Relaxed structures from a DFT study of Pt at the Σ5 (210)[001] symmetric tilt grain boundary in bcc Mo

They can include metastable forms and reference structures, such as a clean host or a free molecule. Learned potentials proposed many of the starting structures, and made any amorphous part.

A periodic cell (Mo145Pt), relaxed in r2SCAN with the first 21 atoms held:
146
Lattice="12.6031 0 0 0 7.0453 0 0 0 26.1918" pbc="T T T"
Mo 9.452 1.679 0
Mo 4.401 1.765 0.131
Mo 6.965 1.769 0.29
Mo 2.405 4.184 1.033
Mo 5.536 4.225 1.046
Mo 8.645 4.182 1.039
Mo 11.814 4.15 1.012
Mo 0.781 6.439 1.406
Mo 10.29 6.401 1.434
Mo 7.126 6.347 1.508
Mo 3.927 6.376 1.476
Mo 11.779 6.347 24.684
Mo 2.375 6.376 24.716
Mo 5.52 6.439 24.786
Mo 8.614 6.401 24.758
Mo 0.765 4.225 25.146
Mo 3.897 4.184 25.158
Mo 7.091 4.15 25.18
Mo 10.26 4.182 25.152
Mo 11.94 1.769 25.902
Mo 1.901 1.765 26.061
Mo 11.819 1.417 2.279
Mo 2.428 1.404 2.37
Mo 5.533 1.384 2.484
Mo 8.664 1.391 2.454
Mo 0.814 3.521 3.027
Mo 10.243 3.523 3.042
Mo 3.977 3.53 3.068
Mo 7.097 3.524 3.088
Mo 5.531 5.65 3.747
Mo 8.685 5.649 3.73
Mo 2.38 5.658 3.701
Mo 11.836 5.662 3.667
Mo 0.802 0.687 4.405
Mo 3.949 0.689 4.446
Mo 10.267 0.684 4.424
Mo 7.107 0.689 4.467
Mo 2.378 2.824 5.139
Mo 11.831 2.823 5.114
Mo 5.529 2.829 5.199
Mo 8.681 2.824 5.177
Mo 0.804 4.925 5.814
Mo 3.955 4.934 5.845
Mo 10.257 4.927 5.824
Mo 7.106 4.933 5.862
Mo 2.377 7.035 6.539
Mo 11.831 7.036 6.516
Mo 5.529 7.037 6.588
Mo 8.683 7.034 6.572
Mo 0.801 2.094 7.239
Mo 3.952 2.1 7.266
Mo 7.103 2.1 7.283
Mo 10.255 2.096 7.25
Mo 2.377 4.194 7.93
Mo 11.833 4.194 7.911
Mo 5.533 4.207 7.984
Mo 8.681 4.203 7.964
Mo 0.799 6.332 8.634
Mo 10.236 6.346 8.638
Mo 3.969 6.347 8.662
Mo 7.103 6.343 8.693
Mo 2.367 1.366 9.389
Mo 5.53 1.371 9.428
Mo 8.677 1.374 9.409
Mo 11.834 1.369 9.368
Mo 0.795 3.489 10.01
Mo 3.932 3.496 10.047
Mo 10.273 3.494 10.03
Mo 7.106 3.514 10.064
Mo 2.401 5.634 10.635
Mo 11.8 5.644 10.607
Mo 5.494 5.614 10.805
Mo 8.736 5.622 10.751
Mo 0.801 0.645 11.599
Mo 3.997 0.63 11.689
Mo 7.083 0.613 11.696
Mo 10.195 0.639 11.659
Mo 2.356 2.796 12.069
Mo 11.834 2.752 12.061
Mo 5.507 2.896 12.077
Mo 8.698 2.881 12.065
Pt 0.744 4.981 12.6
Mo 10.823 5.326 13.047
Mo 3.221 5.406 13.119
Mo 5.736 5.309 13.343
Mo 8.291 5.304 13.258
Mo 7.079 2.844 14.144
Mo 3.968 2.91 14.13
Mo 10.193 2.892 14.131
Mo 0.779 2.794 14.158
Mo 2.35 0.677 14.598
Mo 5.497 0.713 14.582
Mo 8.658 0.691 14.566
Mo 11.81 0.653 14.569
Mo 0.776 5.642 15.28
Mo 3.962 5.668 15.529
Mo 10.173 5.654 15.479
Mo 7.079 5.671 15.585
Mo 2.358 3.549 16.139
Mo 11.793 3.541 16.13
Mo 5.516 3.532 16.185
Mo 8.629 3.524 16.174
Mo 0.771 1.379 16.776
Mo 3.917 1.408 16.811
Mo 7.073 1.402 16.844
Mo 10.232 1.393 16.793
Mo 2.332 6.362 17.506
Mo 11.817 6.355 17.488
Mo 5.498 6.364 17.565
Mo 8.655 6.361 17.552
Mo 0.775 4.236 18.192
Mo 10.226 4.223 18.236
Mo 3.924 4.226 18.26
Mo 7.074 4.22 18.299
Mo 2.348 2.12 18.919
Mo 8.646 2.113 18.949
Mo 11.799 2.116 18.909
Mo 5.497 2.115 18.96
Mo 0.774 0.007 19.605
Mo 10.223 0.008 19.63
Mo 3.921 0.011 19.652
Mo 7.071 0.007 19.684
Mo 11.802 4.949 20.325
Mo 2.348 4.95 20.34
Mo 5.498 4.943 20.382
Mo 8.65 4.943 20.37
Mo 0.77 2.845 20.992
Mo 10.221 2.839 21.022
Mo 3.92 2.839 21.051
Mo 7.07 2.835 21.082
Mo 2.351 0.702 21.743
Mo 11.799 0.699 21.725
Mo 5.497 0.7 21.79
Mo 8.638 0.696 21.771
Mo 0.773 5.66 22.448
Mo 3.922 5.668 22.491
Mo 7.07 5.67 22.529
Mo 10.222 5.66 22.468
Mo 2.328 3.54 23.12
Mo 8.665 3.531 23.15
Mo 11.814 3.532 23.1
Mo 5.489 3.529 23.164
Mo 0.767 1.39 23.708
Mo 10.243 1.398 23.739
Mo 3.869 1.409 23.82
Mo 7.081 1.422 23.916

A periodic cell (Mo145Pt), relaxed in r2SCAN with the first 21 atoms held:
146
Lattice="12.6031 0 0 0 7.0453 0 0 0 26.1918" pbc="T T T"
Mo 9.452 1.679 0
Mo 4.401 1.765 0.131
Mo 6.965 1.769 0.29
Mo 2.405 4.184 1.033
Mo 5.536 4.225 1.046
Mo 8.645 4.182 1.039
Mo 11.814 4.15 1.012
Mo 0.781 6.439 1.406
Mo 10.29 6.401 1.434
Mo 7.126 6.347 1.508
Mo 3.927 6.376 1.476
Mo 11.779 6.347 24.684
Mo 2.375 6.376 24.716
Mo 5.52 6.439 24.786
Mo 8.614 6.401 24.758
Mo 0.765 4.225 25.146
Mo 3.897 4.184 25.158
Mo 7.091 4.15 25.18
Mo 10.26 4.182 25.152
Mo 11.94 1.769 25.902
Mo 1.901 1.765 26.061
Mo 11.818 1.417 2.278
Mo 2.426 1.406 2.372
Mo 5.53 1.384 2.484
Mo 8.662 1.391 2.453
Mo 0.812 3.524 3.03
Mo 10.242 3.522 3.04
Mo 3.974 3.533 3.07
Mo 7.093 3.524 3.087
Mo 8.681 5.65 3.722
Mo 2.376 5.661 3.708
Mo 5.526 5.651 3.748
Mo 11.834 5.663 3.667
Mo 0.8 0.69 4.406
Mo 10.265 0.685 4.424
Mo 3.944 0.693 4.452
Mo 7.102 0.689 4.463
Mo 11.829 2.824 5.114
Mo 2.373 2.827 5.15
Mo 5.521 2.831 5.199
Mo 8.676 2.826 5.166
Mo 0.801 4.929 5.816
Mo 10.255 4.927 5.822
Mo 3.946 4.936 5.851
Mo 7.097 4.938 5.856
Mo 11.83 7.038 6.516
Mo 2.37 7.038 6.555
Mo 5.514 7.04 6.588
Mo 8.677 7.038 6.555
Mo 0.797 2.1 7.241
Mo 10.251 2.096 7.246
Mo 3.941 2.104 7.275
Mo 7.092 2.103 7.275
Mo 8.674 4.198 7.943
Mo 11.824 4.196 7.91
Mo 2.37 4.207 7.953
Mo 5.517 4.21 7.983
Mo 0.811 6.348 8.631
Mo 10.247 6.335 8.64
Mo 3.944 6.346 8.687
Mo 7.076 6.353 8.669
Mo 2.367 1.376 9.398
Mo 5.511 1.376 9.431
Mo 8.676 1.372 9.397
Mo 11.814 1.371 9.37
Mo 0.765 3.496 10.022
Mo 10.245 3.493 10.015
Mo 3.93 3.516 10.058
Mo 7.105 3.502 10.054
Mo 8.642 5.641 10.644
Mo 11.845 5.645 10.603
Mo 2.305 5.626 10.744
Mo 5.545 5.619 10.804
Mo 10.237 0.649 11.6
Mo 0.843 0.648 11.655
Mo 3.952 0.617 11.69
Mo 7.04 0.631 11.698
Mo 8.681 2.797 12.074
Mo 11.806 2.762 12.063
Mo 2.335 2.888 12.06
Mo 5.525 2.903 12.077
Pt 10.3 4.988 12.605
Mo 0.221 5.347 13.037
Mo 7.82 5.394 13.13
Mo 2.748 5.309 13.247
Mo 5.303 5.316 13.345
Mo 3.948 2.849 14.142
Mo 0.83 2.9 14.124
Mo 7.056 2.908 14.135
Mo 10.245 2.795 14.161
Mo 2.362 0.697 14.555
Mo 5.526 0.715 14.584
Mo 8.674 0.682 14.605
Mo 11.816 0.657 14.569
Mo 10.243 5.643 15.287
Mo 0.848 5.658 15.474
Mo 7.061 5.671 15.532
Mo 3.942 5.675 15.58
Mo 8.656 3.549 16.147
Mo 11.823 3.546 16.131
Mo 2.386 3.529 16.167
Mo 5.499 3.535 16.186
Mo 0.777 1.399 16.784
Mo 3.94 1.406 16.837
Mo 7.099 1.409 16.818
Mo 10.238 1.381 16.782
Mo 2.358 6.366 17.542
Mo 8.681 6.361 17.517
Mo 11.796 6.36 17.487
Mo 5.519 6.367 17.565
Mo 0.785 4.226 18.228
Mo 10.237 4.237 18.199
Mo 3.942 4.224 18.288
Mo 7.092 4.227 18.27
Mo 2.361 2.118 18.938
Mo 8.659 2.121 18.93
Mo 11.806 2.119 18.909
Mo 5.514 2.118 18.961
Mo 0.778 0.012 19.619
Mo 10.227 0.007 19.615
Mo 3.939 0.009 19.668
Mo 7.09 0.014 19.669
Mo 11.804 4.952 20.324
Mo 5.514 4.945 20.382
Mo 8.66 4.947 20.353
Mo 2.357 4.95 20.356
Mo 0.775 2.843 21.003
Mo 10.227 2.845 21.009
Mo 3.932 2.839 21.059
Mo 7.081 2.84 21.074
Mo 11.8 0.701 21.724
Mo 2.359 0.7 21.752
Mo 5.509 0.701 21.79
Mo 8.647 0.701 21.761
Mo 0.776 5.66 22.452
Mo 3.933 5.667 22.498
Mo 7.08 5.675 22.522
Mo 10.227 5.663 22.464
Mo 2.331 3.537 23.126
Mo 8.669 3.535 23.141
Mo 11.814 3.533 23.1
Mo 5.498 3.531 23.164
Mo 0.769 1.39 23.71
Mo 10.243 1.4 23.736
Mo 3.875 1.409 23.824
Mo 7.089 1.424 23.913

A periodic cell (Mo145Pt), relaxed in r2SCAN with the first 21 atoms held:
146
Lattice="12.6031 0 0 0 7.0453 0 0 0 26.1918" pbc="T T T"
Mo 9.452 1.679 0
Mo 4.401 1.765 0.131
Mo 6.965 1.769 0.29
Mo 2.405 4.184 1.033
Mo 5.536 4.225 1.046
Mo 8.645 4.182 1.039
Mo 11.814 4.15 1.012
Mo 0.781 6.439 1.406
Mo 10.29 6.401 1.434
Mo 7.126 6.347 1.508
Mo 3.927 6.376 1.476
Mo 11.779 6.347 24.684
Mo 2.375 6.376 24.716
Mo 5.52 6.439 24.786
Mo 8.614 6.401 24.758
Mo 0.765 4.225 25.146
Mo 3.897 4.184 25.158
Mo 7.091 4.15 25.18
Mo 10.26 4.182 25.152
Mo 11.94 1.769 25.902
Mo 1.901 1.765 26.061
Mo 11.818 1.42 2.283
Mo 2.425 1.406 2.368
Mo 5.534 1.385 2.482
Mo 8.667 1.392 2.455
Mo 0.811 3.524 3.029
Mo 10.245 3.528 3.048
Mo 3.976 3.53 3.064
Mo 7.098 3.524 3.087
Mo 2.376 5.66 3.697
Mo 5.532 5.651 3.737
Mo 8.687 5.652 3.732
Mo 11.834 5.665 3.678
Mo 0.798 0.692 4.406
Mo 3.947 0.69 4.441
Mo 10.266 0.689 4.434
Mo 7.11 0.69 4.462
Mo 2.373 2.827 5.134
Mo 11.829 2.827 5.129
Mo 5.531 2.831 5.184
Mo 8.685 2.828 5.183
Mo 0.798 4.931 5.814
Mo 3.952 4.935 5.837
Mo 10.26 4.931 5.836
Mo 7.113 4.938 5.857
Mo 2.368 7.04 6.532
Mo 11.828 7.04 6.537
Mo 5.532 7.041 6.565
Mo 8.693 7.038 6.58
Mo 0.796 2.102 7.241
Mo 3.949 2.099 7.257
Mo 7.111 2.103 7.274
Mo 10.258 2.104 7.266
Mo 2.376 4.2 7.918
Mo 11.83 4.207 7.941
Mo 5.532 4.2 7.951
Mo 8.688 4.21 7.976
Mo 3.95 6.34 8.65
Mo 0.779 6.351 8.628
Mo 10.255 6.345 8.676
Mo 7.123 6.353 8.671
Mo 2.378 1.377 9.374
Mo 5.521 1.375 9.407
Mo 8.686 1.375 9.425
Mo 11.827 1.378 9.39
Mo 0.819 3.499 10.022
Mo 3.943 3.498 10.022
Mo 10.26 3.515 10.049
Mo 7.088 3.503 10.052
Mo 2.344 5.651 10.605
Mo 5.553 5.641 10.65
Mo 11.885 5.63 10.735
Mo 8.658 5.618 10.806
Mo 0.74 0.65 11.65
Mo 3.953 0.653 11.606
Mo 7.148 0.638 11.699
Mo 10.23 0.62 11.684
Mo 2.378 2.759 12.063
Mo 5.506 2.815 12.077
Mo 8.663 2.907 12.078
Mo 11.848 2.887 12.056
Pt 3.873 4.993 12.612
Mo 1.338 5.327 13.029
Mo 6.343 5.432 13.14
Mo 11.41 5.311 13.232
Mo 8.856 5.322 13.349
Mo 0.738 2.895 14.126
Mo 7.114 2.92 14.13
Mo 10.224 2.852 14.139
Mo 3.925 2.797 14.163
Mo 2.354 0.655 14.566
Mo 5.495 0.69 14.613
Mo 8.637 0.72 14.578
Mo 11.806 0.692 14.553
Mo 3.924 5.644 15.297
Mo 0.716 5.657 15.465
Mo 7.101 5.674 15.541
Mo 10.224 5.676 15.575
Mo 2.339 3.543 16.134
Mo 8.661 3.539 16.183
Mo 11.777 3.529 16.162
Mo 5.503 3.552 16.153
Mo 0.782 1.397 16.783
Mo 3.921 1.382 16.792
Mo 7.06 1.413 16.818
Mo 10.22 1.408 16.828
Mo 2.365 6.358 17.49
Mo 5.477 6.365 17.524
Mo 11.806 6.368 17.535
Mo 8.641 6.371 17.56
Mo 0.776 4.228 18.226
Mo 3.924 4.238 18.212
Mo 7.065 4.229 18.272
Mo 10.219 4.225 18.277
Mo 2.352 2.12 18.915
Mo 5.492 2.123 18.937
Mo 11.798 2.117 18.932
Mo 8.638 2.119 18.954
Mo 0.782 0.014 19.619
Mo 3.925 0.01 19.631
Mo 7.058 0.016 19.669
Mo 10.214 0.01 19.651
Mo 2.354 4.952 20.336
Mo 11.801 4.952 20.343
Mo 5.493 4.948 20.362
Mo 8.639 4.949 20.372
Mo 0.773 2.845 21.003
Mo 3.921 2.845 21.034
Mo 10.216 2.841 21.034
Mo 7.063 2.842 21.074
Mo 2.356 0.704 21.74
Mo 11.797 0.7 21.736
Mo 5.493 0.704 21.777
Mo 8.63 0.7 21.775
Mo 0.776 5.662 22.452
Mo 3.924 5.672 22.484
Mo 7.064 5.677 22.521
Mo 10.218 5.66 22.477
Mo 2.331 3.542 23.118
Mo 8.659 3.533 23.149
Mo 11.814 3.531 23.108
Mo 5.488 3.537 23.153
Mo 0.77 1.392 23.709
Mo 10.239 1.399 23.742
Mo 3.872 1.412 23.817
Mo 7.076 1.426 23.913

A periodic cell (Mo145Pt), relaxed in r2SCAN with the first 21 atoms held:
146
Lattice="12.6031 0 0 0 7.0453 0 0 0 26.1918" pbc="T T T"
Mo 9.452 1.679 0
Mo 4.401 1.765 0.131
Mo 6.965 1.769 0.29
Mo 2.405 4.184 1.033
Mo 5.536 4.225 1.046
Mo 8.645 4.182 1.039
Mo 11.814 4.15 1.012
Mo 0.781 6.439 1.406
Mo 10.29 6.401 1.434
Mo 7.126 6.347 1.508
Mo 3.927 6.376 1.476
Mo 11.779 6.347 24.684
Mo 2.375 6.376 24.716
Mo 5.52 6.439 24.786
Mo 8.614 6.401 24.758
Mo 0.765 4.225 25.146
Mo 3.897 4.184 25.158
Mo 7.091 4.15 25.18
Mo 10.26 4.182 25.152
Mo 11.94 1.769 25.902
Mo 1.901 1.765 26.061
Mo 11.821 1.417 2.274
Mo 2.431 1.406 2.37
Mo 5.533 1.385 2.485
Mo 8.663 1.391 2.453
Mo 0.816 3.523 3.027
Mo 10.243 3.523 3.04
Mo 3.979 3.533 3.072
Mo 7.096 3.526 3.091
Mo 2.385 5.661 3.699
Mo 5.533 5.653 3.748
Mo 8.685 5.651 3.723
Mo 11.839 5.663 3.663
Mo 0.807 0.69 4.404
Mo 10.268 0.686 4.423
Mo 3.953 0.692 4.451
Mo 7.107 0.69 4.468
Mo 2.383 2.828 5.138
Mo 11.834 2.826 5.108
Mo 5.53 2.83 5.202
Mo 8.681 2.827 5.168
Mo 0.808 4.931 5.812
Mo 10.26 4.93 5.822
Mo 3.957 4.939 5.853
Mo 7.107 4.939 5.866
Mo 2.382 7.041 6.537
Mo 11.835 7.04 6.506
Mo 5.531 -0.001 6.604
Mo 8.685 7.04 6.558
Mo 0.806 2.103 7.233
Mo 10.259 2.101 7.245
Mo 3.957 2.102 7.27
Mo 7.103 2.1 7.28
Mo 2.372 4.212 7.915
Mo 8.696 4.212 7.936
Mo 11.836 4.206 7.897
Mo 5.534 4.203 7.996
Mo 10.256 6.348 8.641
Mo 0.806 6.351 8.63
Mo 3.968 6.355 8.694
Mo 7.1 6.353 8.706
Mo 2.386 1.384 9.382
Mo 8.678 1.379 9.396
Mo 11.832 1.389 9.354
Mo 5.534 1.349 9.488
Mo 0.786 3.512 10.011
Mo 3.912 3.521 10.01
Mo 7.145 3.52 10.017
Mo 10.272 3.508 10.025
Mo 11.83 5.654 10.607
Mo 2.357 5.617 10.66
Mo 8.718 5.611 10.701
Mo 5.534 5.555 10.857
Mo 0.848 0.699 11.603
Mo 10.207 0.683 11.62
Mo 4.007 0.488 11.739
Mo 7.049 0.47 11.764
Pt 5.525 2.75 11.985
Mo 11.83 2.825 12.049
Mo 2.371 2.854 12.049
Mo 8.674 2.844 12.055
Mo 0.576 5.29 12.831
Mo 10.608 5.28 12.918
Mo 8.114 5.33 13.213
Mo 3.049 5.388 13.16
Mo 5.56 5.147 13.46
Mo 0.82 2.907 14.105
Mo 10.184 2.885 14.119
Mo 3.947 2.843 14.151
Mo 7.075 2.824 14.154
Mo 11.814 0.621 14.501
Mo 2.321 0.691 14.547
Mo 5.49 0.733 14.598
Mo 8.675 0.699 14.572
Mo 0.797 5.649 15.399
Mo 10.177 5.653 15.448
Mo 3.95 5.673 15.562
Mo 7.058 5.675 15.565
Mo 2.368 3.533 16.141
Mo 11.794 3.538 16.114
Mo 5.503 3.514 16.185
Mo 8.625 3.527 16.161
Mo 0.762 1.401 16.767
Mo 3.922 1.402 16.825
Mo 7.073 1.399 16.837
Mo 10.227 1.399 16.79
Mo 2.335 6.369 17.524
Mo 8.656 6.363 17.541
Mo 11.798 6.366 17.497
Mo 5.499 6.361 17.565
Mo 0.769 4.229 18.211
Mo 10.225 4.227 18.229
Mo 3.924 4.224 18.272
Mo 7.073 4.221 18.287
Mo 2.343 2.122 18.924
Mo 8.647 2.118 18.941
Mo 11.795 2.124 18.905
Mo 5.497 2.111 18.963
Mo 0.769 0.012 19.608
Mo 10.219 0.009 19.625
Mo 3.92 0.011 19.663
Mo 7.074 0.009 19.684
Mo 2.344 4.952 20.349
Mo 11.797 4.951 20.324
Mo 5.499 4.943 20.382
Mo 8.649 4.945 20.367
Mo 0.768 2.844 20.996
Mo 10.22 2.841 21.017
Mo 3.918 2.841 21.055
Mo 7.07 2.839 21.083
Mo 2.35 0.703 21.746
Mo 11.796 0.703 21.723
Mo 5.497 0.699 21.789
Mo 8.637 0.699 21.768
Mo 0.77 5.662 22.448
Mo 3.922 5.668 22.496
Mo 7.069 5.673 22.531
Mo 10.22 5.664 22.467
Mo 2.327 3.539 23.123
Mo 8.664 3.532 23.147
Mo 11.811 3.535 23.1
Mo 5.49 3.529 23.164
Mo 0.767 1.391 23.709
Mo 10.24 1.4 23.739
Mo 3.869 1.41 23.822
Mo 7.081 1.424 23.917

A periodic cell (Mo145Pt), relaxed in r2SCAN with the first 21 atoms held:
146
Lattice="12.6031 0 0 0 7.0453 0 0 0 26.1918" pbc="T T T"
Mo 9.452 1.679 0
Mo 4.401 1.765 0.131
Mo 6.965 1.769 0.29
Mo 2.405 4.184 1.033
Mo 5.536 4.225 1.046
Mo 8.645 4.182 1.039
Mo 11.814 4.15 1.012
Mo 0.781 6.439 1.406
Mo 10.29 6.401 1.434
Mo 7.126 6.347 1.508
Mo 3.927 6.376 1.476
Mo 11.779 6.347 24.684
Mo 2.375 6.376 24.716
Mo 5.52 6.439 24.786
Mo 8.614 6.401 24.758
Mo 0.765 4.225 25.146
Mo 3.897 4.184 25.158
Mo 7.091 4.15 25.18
Mo 10.26 4.182 25.152
Mo 11.94 1.769 25.902
Mo 1.901 1.765 26.061
Mo 11.808 1.42 2.282
Mo 2.422 1.405 2.364
Mo 5.53 1.386 2.482
Mo 8.66 1.393 2.455
Mo 0.805 3.523 3.026
Mo 10.236 3.529 3.05
Mo 3.972 3.531 3.064
Mo 7.092 3.526 3.092
Mo 2.369 5.66 3.694
Mo 5.524 5.653 3.738
Mo 8.676 5.654 3.732
Mo 11.824 5.665 3.667
Mo 0.789 0.691 4.404
Mo 3.94 0.692 4.442
Mo 10.255 0.688 4.431
Mo 7.102 0.689 4.468
Mo 2.363 2.828 5.129
Mo 11.816 2.828 5.117
Mo 5.522 2.833 5.186
Mo 8.671 2.826 5.184
Mo 0.787 4.933 5.811
Mo 3.942 4.938 5.838
Mo 10.242 4.934 5.837
Mo 7.096 4.938 5.868
Mo 2.358 7.042 6.523
Mo 11.811 7.043 6.517
Mo 5.518 7.043 6.569
Mo 8.671 7.043 6.595
Mo 0.782 2.103 7.233
Mo 3.935 2.105 7.256
Mo 7.095 2.1 7.281
Mo 10.236 2.101 7.259
Mo 2.357 4.207 7.907
Mo 5.503 4.215 7.949
Mo 11.822 4.212 7.904
Mo 8.665 4.202 7.985
Mo 0.778 6.351 8.629
Mo 3.936 6.353 8.653
Mo 7.093 6.353 8.708
Mo 10.223 6.354 8.682
Mo 2.352 1.391 9.362
Mo 5.511 1.381 9.406
Mo 11.8 1.384 9.371
Mo 8.655 1.351 9.478
Mo 0.787 3.513 10.01
Mo 3.909 3.511 10.033
Mo 7.039 3.523 10.018
Mo 10.268 3.519 10
Mo 2.352 5.655 10.611
Mo 5.465 5.612 10.72
Mo 11.82 5.62 10.65
Mo 8.657 5.557 10.845
Mo 0.73 0.705 11.601
Mo 3.976 0.681 11.63
Mo 10.173 0.5 11.723
Mo 7.125 0.466 11.767
Pt 8.655 2.749 11.983
Mo 11.801 2.851 12.049
Mo 2.346 2.833 12.051
Mo 5.506 2.849 12.055
Mo 0.947 5.282 12.815
Mo 3.51 5.304 12.953
Mo 11.078 5.405 13.143
Mo 6.004 5.315 13.24
Mo 8.57 5.152 13.448
Mo 0.754 2.908 14.103
Mo 3.989 2.89 14.12
Mo 7.094 2.82 14.152
Mo 10.223 2.851 14.151
Mo 2.351 0.628 14.505
Mo 11.851 0.687 14.538
Mo 5.496 0.705 14.577
Mo 8.688 0.73 14.59
Mo 0.782 5.646 15.386
Mo 3.992 5.658 15.47
Mo 7.107 5.679 15.567
Mo 10.217 5.669 15.556
Mo 2.372 3.537 16.119
Mo 11.798 3.535 16.136
Mo 5.537 3.526 16.168
Mo 8.656 3.516 16.179
Mo 0.798 1.399 16.764
Mo 3.934 1.401 16.799
Mo 7.087 1.402 16.836
Mo 10.241 1.402 16.815
Mo 2.365 6.367 17.505
Mo 5.505 6.363 17.55
Mo 11.829 6.37 17.517
Mo 8.663 6.362 17.558
Mo 0.793 4.23 18.208
Mo 3.938 4.227 18.243
Mo 7.086 4.223 18.288
Mo 10.238 4.224 18.259
Mo 2.361 2.127 18.912
Mo 5.505 2.117 18.949
Mo 11.814 2.123 18.918
Mo 8.656 2.112 18.956
Mo 0.791 0.013 19.607
Mo 3.935 0.012 19.642
Mo 10.234 0.01 19.646
Mo 7.076 0.01 19.684
Mo 2.361 4.952 20.337
Mo 11.815 4.952 20.337
Mo 5.505 4.944 20.377
Mo 8.657 4.945 20.371
Mo 0.782 2.845 20.994
Mo 3.929 2.84 21.043
Mo 10.23 2.841 21.03
Mo 7.075 2.841 21.081
Mo 2.36 0.705 21.739
Mo 11.807 0.702 21.73
Mo 5.503 0.702 21.785
Mo 8.642 0.697 21.773
Mo 0.78 5.662 22.449
Mo 3.928 5.672 22.487
Mo 7.074 5.674 22.53
Mo 10.227 5.66 22.474
Mo 2.333 3.544 23.118
Mo 11.818 3.532 23.104
Mo 5.493 3.532 23.16
Mo 8.666 3.531 23.15
Mo 0.772 1.393 23.708
Mo 10.244 1.399 23.741
Mo 3.873 1.413 23.82
Mo 7.081 1.425 23.916

A periodic cell (Mo145Pt), relaxed in r2SCAN with the first 21 atoms held:
146
Lattice="12.6031 0 0 0 7.0453 0 0 0 26.1918" pbc="T T T"
Mo 9.452 1.679 0
Mo 4.401 1.765 0.131
Mo 6.965 1.769 0.29
Mo 2.405 4.184 1.033
Mo 5.536 4.225 1.046
Mo 8.645 4.182 1.039
Mo 11.814 4.15 1.012
Mo 0.781 6.439 1.406
Mo 10.29 6.401 1.434
Mo 7.126 6.347 1.508
Mo 3.927 6.376 1.476
Mo 11.779 6.347 24.684
Mo 2.375 6.376 24.716
Mo 5.52 6.439 24.786
Mo 8.614 6.401 24.758
Mo 0.765 4.225 25.146
Mo 3.897 4.184 25.158
Mo 7.091 4.15 25.18
Mo 10.26 4.182 25.152
Mo 11.94 1.769 25.902
Mo 1.901 1.765 26.061
Mo 11.826 1.42 2.276
Mo 2.429 1.41 2.374
Mo 8.666 1.393 2.449
Mo 5.531 1.389 2.485
Mo 0.815 3.53 3.034
Mo 10.244 3.525 3.042
Mo 3.974 3.539 3.075
Mo 7.093 3.527 3.087
Mo 2.379 5.667 3.707
Mo 5.527 5.657 3.743
Mo 8.684 5.654 3.718
Mo 11.838 5.667 3.666
Mo 0.803 0.698 4.412
Mo 3.946 0.7 4.449
Mo 10.268 0.689 4.422
Mo 7.105 0.696 4.464
Mo 11.832 2.83 5.113
Mo 2.377 2.835 5.151
Mo 5.521 2.838 5.195
Mo 8.68 2.833 5.161
Mo 0.804 4.936 5.819
Mo 10.258 4.937 5.823
Mo 3.948 4.949 5.855
Mo 7.101 4.943 5.854
Mo 8.68 0.002 6.548
Mo 11.836 0.002 6.515
Mo 2.372 0.003 6.556
Mo 5.519 0.006 6.583
Mo 0.799 2.109 7.245
Mo 10.256 2.103 7.235
Mo 3.943 2.119 7.272
Mo 7.1 2.111 7.271
Mo 2.37 4.21 7.947
Mo 8.678 4.213 7.932
Mo 11.831 4.21 7.908
Mo 5.526 4.213 7.969
Mo 10.251 6.354 8.639
Mo 0.804 6.354 8.651
Mo 3.946 6.365 8.682
Mo 7.089 6.359 8.675
Mo 2.383 1.379 9.436
Mo 8.668 1.388 9.388
Mo 11.832 1.387 9.371
Mo 5.507 1.383 9.456
Mo 0.771 3.516 10.026
Mo 3.942 3.542 10.047
Mo 7.116 3.52 10.044
Mo 10.248 3.515 10.01
Mo 8.681 5.661 10.643
Mo 11.821 5.659 10.626
Mo 2.325 5.633 10.712
Mo 5.565 5.635 10.732
Mo 0.906 0.669 11.643
Mo 10.245 0.7 11.593
Mo 6.975 0.661 11.662
Mo 11.807 2.842 12.049
Pt 3.941 0.559 12.087
Mo 8.683 2.844 12.053
Mo 2.338 2.939 12.058
Mo 5.542 2.947 12.068
Mo 10.269 5.258 12.799
Mo 0.191 5.342 13.019
Mo 7.748 5.328 13.052
Mo 2.672 5.296 13.289
Mo 5.259 5.306 13.318
Mo 3.941 2.845 14.13
Mo 0.826 2.869 14.117
Mo 7.047 2.864 14.129
Mo 10.233 2.884 14.106
Mo 8.691 0.629 14.533
Mo 11.781 0.625 14.518
Mo 2.339 0.675 14.588
Mo 5.529 0.679 14.605
Mo 10.227 5.625 15.36
Mo 0.821 5.649 15.499
Mo 7.051 5.648 15.522
Mo 3.937 5.661 15.58
Mo 8.643 3.518 16.137
Mo 11.816 3.523 16.121
Mo 2.375 3.517 16.158
Mo 5.491 3.515 16.173
Mo 0.769 1.395 16.798
Mo 3.932 1.398 16.834
Mo 7.088 1.391 16.824
Mo 10.227 1.377 16.76
Mo 2.35 6.355 17.545
Mo 8.66 6.353 17.522
Mo 11.799 6.356 17.504
Mo 5.513 6.351 17.563
Mo 0.776 4.219 18.236
Mo 10.228 4.217 18.208
Mo 3.934 4.213 18.285
Mo 7.084 4.217 18.268
Mo 2.352 2.109 18.934
Mo 8.652 2.113 18.926
Mo 11.798 2.115 18.907
Mo 5.509 2.108 18.955
Mo 0.771 0.005 19.625
Mo 10.22 0.002 19.612
Mo 3.934 0.002 19.668
Mo 7.083 0.004 19.671
Mo 11.798 4.945 20.328
Mo 2.353 4.943 20.355
Mo 5.509 4.936 20.38
Mo 8.652 4.94 20.355
Mo 0.77 2.837 21.006
Mo 10.221 2.837 21.01
Mo 3.927 2.834 21.061
Mo 7.077 2.834 21.073
Mo 11.796 0.698 21.725
Mo 2.356 0.696 21.752
Mo 5.505 0.695 21.787
Mo 8.643 0.696 21.759
Mo 0.773 5.656 22.454
Mo 3.929 5.663 22.5
Mo 7.076 5.672 22.522
Mo 10.222 5.66 22.463
Mo 2.329 3.534 23.127
Mo 8.666 3.533 23.141
Mo 11.812 3.53 23.101
Mo 5.495 3.527 23.163
Mo 0.768 1.388 23.711
Mo 10.241 1.397 23.738
Mo 3.874 1.407 23.825
Mo 7.087 1.423 23.914
